[r2SCAN] Sc2MnSi2 (C2/m): ρλ along the worst axis = 92.0 ×10⁻¹⁶ Ω m²
[r2SCAN] TiCuGa (P-6m2): ρλ along the worst axis = 21.2 ×10⁻¹⁶ Ω m²
[r2SCAN] HfIn (C2/m): ρλ along the worst axis = 21.8 ×10⁻¹⁶ Ω m²
[r2SCAN] Pt5Cu4Al (P4/mmm): ρλ along the worst axis = 18.0 ×10⁻¹⁶ Ω m²
[r2SCAN] MnPd9Sn2 (P4/mmm): ρλ along the worst axis = 17.2 ×10⁻¹⁶ Ω m², degree of spin polarization of the current = 17 %
[r2SCAN] Mg8Pt2Au (Immm): ρλ along the worst axis = 18.1 ×10⁻¹⁶ Ω m²
[r2SCAN] SrCaGa3 (Cmcm): ρλ along the worst axis = 48.9 ×10⁻¹⁶ Ω m²
[r2SCAN] NiPdGaAl (P4mm): ρλ along the worst axis = 8.83 ×10⁻¹⁶ Ω m²
[r2SCAN] Ca3Ni2Ge3 (Cmcm): ρλ along the worst axis = 27.6 ×10⁻¹⁶ Ω m²
[r2SCAN] Sr2IrSi3 (Fmmm): ρλ along the worst axis = 236 ×10⁻¹⁶ Ω m²
[r2SCAN] NaCuCrS3 (P21/m): ρλ along the worst axis = 530 ×10⁻¹⁶ Ω m², degree of spin polarization of the current = 14 %
[r2SCAN] Fe4Ni15Zn (P4/mmm): ρλ along the worst axis = 11.9 ×10⁻¹⁶ Ω m², degree of spin polarization of the current = 73 %
[r²SCAN+rVV10] La4AuAsSe2 (P2/m): ρλ along the worst axis = 45.2 ×10⁻¹⁶ Ω m²
[r2SCAN] SrPt4Ge2 (P42/mnm): ρλ along the worst axis = 28.6 ×10⁻¹⁶ Ω m²
[r2SCAN] Ce2BeSiC (P21/m): ρλ along the worst axis = 45.9 ×10⁻¹⁶ Ω m², degree of spin polarization of the current = -36 %
[r2SCAN] Sc8CN3S3 (R-3m): ρλ along the worst axis = 33.6 ×10⁻¹⁶ Ω m²
[r2SCAN] MnPt6In (P4/mmm): ρλ along the worst axis = 9.44 ×10⁻¹⁶ Ω m², degree of spin polarization of the current = 19 %
[r2SCAN] Cr2IrB2 (Immm): ρλ along the worst axis = 20.7 ×10⁻¹⁶ Ω m²
[r2SCAN] Sr2In7Ga (P-4m2): ρλ along the worst axis = 78.0 ×10⁻¹⁶ Ω m²
[r2SCAN] La2MnRh3Sb4 (P-4m2): ρλ along the worst axis = 63.6 ×10⁻¹⁶ Ω m², degree of spin polarization of the current = 20 %
[r2SCAN] NiFe2Se4 (C2/m): ρλ along the worst axis = 134 ×10⁻¹⁶ Ω m², degree of spin polarization of the current = 39 %
[r2SCAN] Cu2Au6Al (P42/mnm): ρλ along the worst axis = 12.6 ×10⁻¹⁶ Ω m²
[r2SCAN] In (I41/acd): ρλ along the worst axis = 11.1 ×10⁻¹⁶ Ω m²
[r2SCAN] Sr3Ag2Au3 (Cmcm): ρλ along the worst axis = 52.0 ×10⁻¹⁶ Ω m²